According to HSEsol, monoclinic Ba₈Bi₈AtCl₃₉ in P2, #3 has a magnetic moment per atom of 0.00 μ_B/atom.
At the HSEsol level, monoclinic BeB₁₂H₁₂ in C2/c, #15 shows a magnetic moment per atom of 0.00 μ_B/atom.
According to DFT-r2SCAN, orthorhombic Ba₂₄Zr₃RuO₃₁S in Pmm2, #25 (remark: the magnetic order is undecided) has a magnetic moment per atom of 0.03 μ_B/atom.
According to DFT-r2SCAN, monoclinic La₄Gd₁₂Al₁₆O₄₇ in Pm, #6 (remark: the magnetic order is undecided) has a magnetic moment per atom of 0.35 μ_B/atom.